With r2SCAN-D4/SMD//B3LYP-D4 with 12 explicit outer waters, we obtain for the aqueous equilibrium [Pb(H2O)6]²⁺ + C6H4O2²⁻ ⇌ [Pb(C6H4O2)(H2O)2] + 4 H2O (ligand, in any protonation state: catecholate) (remark: the same calculation in ωB97M-V/SMD missed its lab check; the method's mean absolute error on like measurements is 1.9 log units) a log stability constant (log₁₀ K) at 25 °C of 14.6. Calculations on the ligand substitution reaction [Co(H₂O)₆]³⁺ + C₃H₄N₂ → [Co(C₃H₄N₂)(H₂O)₅]³⁺ + H₂O in water (ligand, in any protonation state: pyrazole) with ωB97M-V/C-PCM//B3LYP-D4 with no outer waters (remark: the same calculation in ωB97M-V/SMD missed its lab check) yield a log stability constant (log₁₀ K) at 25 °C of 10.3. Calculations on the reaction [Ni(H₂O)₆]²⁺ + SO₃²⁻ ⇌ [Ni(SO₃)(H₂O)₅] + H₂O in aqueous solution (ligand, in any protonation state: sulfite) with ωB97M-V/SMD//B3LYP-D4 with no outer waters (remark: this method missed its lab check; the method's mean absolute error on like measurements is 8.1 log units) yield a log stability constant (log₁₀ K) at 25 °C of 16.5 and a ΔG° of reaction at 25 °C of -94.1 kJ mol⁻¹. With ωB97M-V/SMD//B3LYP-D4 with 12 explicit outer waters, we obtain for the ligand substitution reaction [Ce(H₂O)₈]³⁺ + NH₂OH → [Ce(NH₂OH)(H₂O)₇]³⁺ + H₂O in water (ligand, in any protonation state: hydroxylamine) (remark: this method missed its lab check; the method's mean absolute error on like measurements is 1.8 log units) a log stability constant (log₁₀ K) at 25 °C of 1.8 and a ΔG° of reaction at 25 °C of -10.4 kJ mol⁻¹. With r2SCAN-D4/SMD//B3LYP-D4 with no outer waters, we obtain for the displacement of 3 H₂O from [Sr(H₂O)₉]²⁺(aq) by C₃H₂O₄²⁻(aq) to form [Sr(C₃H₂O₄)(H₂O)₆](aq) (ligand, in any protonation state: malonate) (remark: the same calculation in ωB97M-V/SMD missed its lab check; the method's mean absolute error on like measurements is 8.8 log units) a log stability constant (log₁₀ K) at 25 °C of 6.9. With PBE0-D3(BJ)/SMD//B3LYP-D4 with 12 explicit outer waters, we obtain for the complexation equilibrium [ScF(H₂O)₅]²⁺ + F⁻ ⇌ [ScF₂(H₂O)₄]⁺ + H₂O in water (remark: the same calculation in ωB97M-V/SMD missed its lab check; the method's mean absolute error on like measurements is 2.2 log units) a log stability constant (log₁₀ K) at 25 °C of 8.6. With r2SCAN-D4/SMD//B3LYP-D4 with no outer waters, we obtain for the ligand substitution reaction [Ga(C₃H₄N₂)(H₂O)₅]³⁺ + C₃H₄N₂ → [Ga(C₃H₄N₂)₂(H₂O)₄]³⁺ + H₂O in water (ligand, in any protonation state: pyrazole) (remark: the same calculation in ωB97M-V/SMD missed its lab check; the method's mean absolute error on like measurements is 8.8 log units) a log stability constant (log₁₀ K) at 25 °C of 2.9. With ωB97M-V/SMD//B3LYP-D4 with no outer waters, we obtain for the reaction [Ag(H₂O)₅]⁺ + C₂H₈N₂ ⇌ [Ag(C₂H₈N₂)(H₂O)₂]⁺ + 3 H₂O in water (ligand, in any protonation state: ethylenediamine) (remark: this method missed its lab check; the method's mean absolute error on like measurements is 8.1 log units; a structure keeps a stray imaginary mode) a log stability constant (log₁₀ K) at 25 °C of 9.0 and a ΔG° of reaction at 25 °C of -51.6 kJ mol⁻¹. With DLPNO-CCSD(T)/CBS//B3LYP-D4 plus ωB97M-V/SMD solvation with no outer waters, we obtain for the complexation equilibrium [GaCl(H₂O)₅]²⁺ + Cl⁻ ⇌ [GaCl₂(H₂O)₄]⁺ + H₂O in water (remark: the same calculation in ωB97M-V/SMD missed its lab check; the method's mean absolute error on like measurements is 9.5 log units) a log stability constant (log₁₀ K) at 25 °C of 12.3. With PBE0-D3(BJ)/SMD//B3LYP-D4 with 12 explicit outer waters, we obtain for the aqueous equilibrium [SnCl2(H2O)2] + Cl⁻ ⇌ [SnCl3]⁻ + 2 H2O (remark: the same calculation in ωB97M-V/SMD missed its lab check; the method's mean absolute error on like measurements is 2.2 log units) a log stability constant (log₁₀ K) at 25 °C of 2.9. With LC-ωPBE-D3(BJ)/SMD//B3LYP-D4 with no outer waters, we obtain for the aqueous-phase complex formation equilibrium [In(H₂O)₆]³⁺ + CHN₄⁻ ⇄ [In(CHN₄)(H₂O)₅]²⁺ + H₂O (ligand, in any protonation state: tetrazolate) (remark: the same calculation in ωB97M-V/SMD missed its lab check; the method's mean absolute error on like measurements is 8.8 log units) a log stability constant (log₁₀ K) at 25 °C of 9.7. With ωB97M-V/SMD//B3LYP-D4 with no outer waters, we obtain for the association of the [Sn(H₂O)₅]²⁺ and C₆H₅O₇³⁻ ions in water to form [Sn(C₆H₅O₇)(H₂O)]⁻ with loss of 4 H₂O (ligand, in any protonation state: citrate) (remark: this method missed its lab check; the method's mean absolute error on like measurements is 8.1 log units) a log stability constant (log₁₀ K) at 25 °C of 29.5 and a ΔG° of reaction at 25 °C of -168.3 kJ mol⁻¹. With ωB97M-V/SMD//B3LYP-D4 with 12 explicit outer waters plus a DLPNO-CCSD(T) correction found without them, we obtain for the complexation equilibrium [YF(H₂O)₇]²⁺ + F⁻ ⇌ [YF₂(H₂O)₆]⁺ + H₂O in water (remark: the same calculation in ωB97M-V/SMD missed its lab check; the method's mean absolute error on like measurements is 2.3 log units) a log stability constant (log₁₀ K) at 25 °C of 4.6. Calculations on the ligand substitution reaction [Co(NH₃)(H₂O)₅]³⁺ + NH₃ → [Co(NH₃)₂(H₂O)₄]³⁺ + H₂O in water with ωB97M-V/SMD//B3LYP-D4 with 12 explicit outer waters plus a DLPNO-CCSD(T) correction found without them (remark: the same calculation in ωB97M-V/SMD missed its lab check; the method's mean absolute error on like measurements is 2.3 log units) yield a log stability constant (log₁₀ K) at 25 °C of 9.8. With ωB97M-V/C-PCM//B3LYP-D4 with no outer waters, we obtain for the aqueous equilibrium [Ba(H2O)9]²⁺ + C2H4NO2⁻ ⇌ [Ba(C2H4NO2)(H2O)8]⁺ + H2O (ligand, in any protonation state: glycinate) (remark: the same calculation in ωB97M-V/SMD missed its lab check) a log stability constant (log₁₀ K) at 25 °C of 6.0. With PBE0-D3(BJ)/SMD//B3LYP-D4 with no outer waters, we obtain for [In(H₂O)₆]³⁺(aq) + C₂H₈N₂(aq) ⇌ [In(C₂H₈N₂)(H₂O)₄]³⁺(aq) + 2 H₂O (ligand, in any protonation state: ethylenediamine) (remark: the same calculation in ωB97M-V/SMD missed its lab check; the method's mean absolute error on like measurements is 8.8 log units) a log stability constant (log₁₀ K) at 25 °C of 18.3. With r2SCAN-D4/SMD//B3LYP-D4 with 12 explicit outer waters, we obtain for the aqueous-phase ligand substitution step [Co(H₂O)₆]²⁺ + N₂H₄ ⇄ [Co(N₂H₄)(H₂O)₅]²⁺ + H₂O (ligand, in any protonation state: hydrazine) (remark: the same calculation in ωB97M-V/SMD missed its lab check; the method's mean absolute error on like measurements is 1.9 log units) a log stability constant (log₁₀ K) at 25 °C of 2.4. Calculations on the aqueous-phase ligand substitution step [Pd(H₂O)₄]²⁺ + C₃H₄N₂ ⇄ [Pd(C₃H₄N₂)(H₂O)₃]²⁺ + H₂O (ligand, in any protonation state: pyrazole) with r2SCAN-D4/SMD//B3LYP-D4 with no outer waters (remark: the same calculation in ωB97M-V/SMD missed its lab check; the method's mean absolute error on like measurements is 8.8 log units) yield a log stability constant (log₁₀ K) at 25 °C of 11.1. With LC-ωPBE-D3(BJ)/SMD//B3LYP-D4 with no outer waters, we obtain for the ligand substitution reaction [In(H₂O)₆]³⁺ + NH₂OH → [In(NH₂OH)(H₂O)₅]³⁺ + H₂O in water (ligand, in any protonation state: hydroxylamine) (remark: the same calculation in ωB97M-V/SMD missed its lab check; the method's mean absolute error on like measurements is 8.8 log units) a log stability constant (log₁₀ K) at 25 °C of 4.1. With PBE0-D3(BJ)/SMD//B3LYP-D4 with 12 explicit outer waters, we obtain for the reaction [Ru(H₂O)₆]²⁺ + C₂H₈N₂ ⇌ [Ru(C₂H₈N₂)(H₂O)₄]²⁺ + 2 H₂O in aqueous solution (ligand, in any protonation state: ethylenediamine) (remark: the same calculation in ωB97M-V/SMD missed its lab check; the method's mean absolute error on like measurements is 2.2 log units; a structure keeps a stray imaginary mode) a log stability constant (log₁₀ K) at 25 °C of 21.0. Calculations on the aqueous equilibrium [Fe(NH3)(H2O)5]²⁺ + NH3 ⇌ [Fe(NH3)2(H2O)4]²⁺ + H2O with LC-ωPBE-D3(BJ)/SMD//B3LYP-D4 with no outer waters (remark: the same calculation in ωB97M-V/SMD missed its lab check; the method's mean absolute error on like measurements is 8.8 log units) yield a log stability constant (log₁₀ K) at 25 °C of 4.1. With ωB97M-V/SMD//B3LYP-D4 with 12 explicit outer waters, we obtain for the reaction [Zn(H₂O)₆]²⁺ + CO₃²⁻ ⇌ [Zn(HCO₃)(OH)(H₂O)₄] + H₂O in aqueous solution (ligand, in any protonation state: carbonate) (remark: this method missed its lab check; the method's mean absolute error on like measurements is 1.8 log units) a log stability constant (log₁₀ K) at 25 °C of 5.2 and a ΔG° of reaction at 25 °C of -29.8 kJ mol⁻¹. With PBE0-D3(BJ)/SMD//B3LYP-D4 with 12 explicit outer waters, we obtain for the aqueous equilibrium [Ru(H2O)6]³⁺ + C2H3O3⁻ ⇌ [Ru(C2H3O3)(H2O)4]²⁺ + 2 H2O (ligand, in any protonation state: glycolate) (remark: the same calculation in ωB97M-V/SMD missed its lab check; the method's mean absolute error on like measurements is 2.2 log units) a log stability constant (log₁₀ K) at 25 °C of 6.7. With PBE0-D3(BJ)/SMD//B3LYP-D4 with no outer waters, we obtain for [TaF₅(H₂O)₂](aq) + F⁻(aq) ⇌ [TaF₆]⁻(aq) + 2 H₂O (remark: the same calculation in ωB97M-V/SMD missed its lab check; the method's mean absolute error on like measurements is 8.8 log units) a log stability constant (log₁₀ K) at 25 °C of 30.7.